Computed values

Ba(IO$_{3}$)$_{2}$ [No. 15], holes by HSE06 + spin-orbit coupling -> Seebeck coefficient at 900 K (doping 1e+18 per cm³) 776 μV/K, Seebeck coefficient at 900 K (doping 1e+19 per cm³) 578 μV/K, Seebeck coefficient at 900 K (doping 1e+20 per cm³) 380 μV/K, Seebeck coefficient at 900 K (doping 1e+21 per cm³) 184 μV/K
FeNi$_{4}$Ir$_{2}$ [No. 12] by r2SCAN + spin-orbit coupling -> orbital moments (spins along [101], Fe) 0.092 μB, orbital moments (spins along [101], Ir) 0.064 μB, orbital moments (spins along [−0.46 0 1], Fe) 0.096 μB, orbital moments (spins along [−0.46 0 1], Ir) 0.080 μB
Ge3Sb4O12 [I-43d], at 600 K by r2SCAN meta-GGA -> lattice thermal conductivity 1.6 W/(m K)
FeCo3 [Fm-3m] by r2SCAN meta-GGA -> lowest plasmon 15.49 eV, plasmonic quality −ε1/ε2 at 633 nm 0.12
Sr$_{6}$ZrO$_{8}$ [No. 225], substitutional vanadium on the Zr site by r2SCAN with HSE06 band edges -> transition level above valence band (+1/0) 2.91 eV, transition level below conduction band (+1/0) 2.39 eV, transition level above valence band (0/-1) 3.77 eV, transition level below conduction band (0/-1) 1.53 eV, transition level above valence band (-1/-2) 4.81 eV, transition level below conduction band (-1/-2) 0.49 eV
La$_{3}$CoGa$_{2}$ [No. 15] by r2SCAN meta-GGA -> bulk modulus 56 GPa
C2/c Cu$_{6}$Sn$_{5}$(100) on top of I$\bar{4}$2d SiO$_{2}$(100) by r2SCAN+rVV10 (remark: this method failed a lab check: work of separation) -> work of separation 0.70 J/m²
SrCo$_{2}$AsN [No. 63] by r2SCAN + spin-orbit coupling -> magnetic anisotropy constant 0.0025 MJ/m³, magnetic anisotropy energy 0.0006 meV per magnetic atom
Sc4Ir2Zn [R-3m] by r2SCAN meta-GGA -> field gradient Vzz (Ir) 5.59 ×10²¹ V/m², field gradient's asymmetry (Ir) 0.00, quadrupole coupling size (Ir) 110 MHz, highest NQR line (Ir) 55.1 MHz
ZrTiO$_{4}$ [No. 13], Zr monovacancy by HSE06 hybrid DFT -> transition level above valence band (+4/+3) 0.69 eV, transition level below conduction band (+4/+3) 4.05 eV, transition level above valence band (+3/+2) 0.86 eV, transition level below conduction band (+3/+2) 3.89 eV, transition level above valence band (+2/0) 1.16 eV, transition level below conduction band (+2/0) 3.58 eV
Ba$_{2}$Ti$_{4}$O$_{9}$F$_{2}$ [No. 12], substitutional Cr on the Ti site, 4i, frac. coords. 0.17 0 0.23, growth conditions minimizing the defect's E$_{form}$ by r2SCAN with HSE06 band edges (remark: further charges may be stable) -> formation energy with Fermi level at valence band top (charge 0) 0.78 eV
C$_{8}$H$_{7}$CuO$_{2}$S [No. 7], holes by HSE06 + spin-orbit coupling -> Seebeck coefficient at 900 K (doping 1e+18 per cm³) 581 μV/K, Seebeck coefficient at 900 K (doping 1e+19 per cm³) 383 μV/K, Seebeck coefficient at 900 K (doping 1e+20 per cm³) 185 μV/K